rev-vdW-DF2 run on N2H4* → NH2NH* + H* on EtCp-precovered Rh(111) (1.9 EtCp/nm²), cell cross-section 1.57 nm^2 finished: TS N···H distance (bond cleavage) = 1.54 Å, modulus of the imaginary harmonic frequency of the transition structure on a rigid slab = 844 1/cm, Bader charge on the adsorbate in the transition state (net) = -0.07 e, ΔE_ZPE‡ for the forward reaction = -0.22 eV
rev-vdW-DF2 run on the reaction HMe-amd* → Me-amd* + H* on Al-terminated Ni2Al3(10-11), HMe-amd: N,N'-dimethylacetamidine, Me-amd: N,N'-dimethylacetamidinate finished: TS N···H distance (bond cleavage) = 1.26 Å, modulus of the imaginary harmonic frequency of the transition structure on a rigid slab = 1099 1/cm, Bader charge on the adsorbate in the transition state (net) = -0.91 e, ΔE_ZPE‡ for the forward reaction = -0.17 eV
rev-vdW-DF2 run on reaction NH* + O* → OH* + N* on Al/Cu-terminated θ-CuAl2(101) finished: TS N···H distance (bond cleavage) = 1.31 Å, transition-state H–O distance for the bond being formed = 1.24 Å, modulus of the imaginary harmonic frequency of the transition structure on a rigid slab = 1242 1/cm, Bader charge on the adsorbate in the transition state (net) = -3.06 e, ΔE_ZPE‡ for the forward reaction = -0.13 eV
rev-vdW-DF2 run on reaction NH3* → NH2* + H* on Ir(211) precovered with 1.6 hfac per nm², 1.82 nm² cell, hfac: hexafluoroacetylacetonate finished: TS N···H distance (bond cleavage) = 1.38 Å, modulus of the imaginary harmonic frequency of the transition structure on a rigid slab = 1138 1/cm, Bader charge on the adsorbate in the transition state (net) = 0.07 e, ΔE_ZPE‡ for the forward reaction = -0.19 eV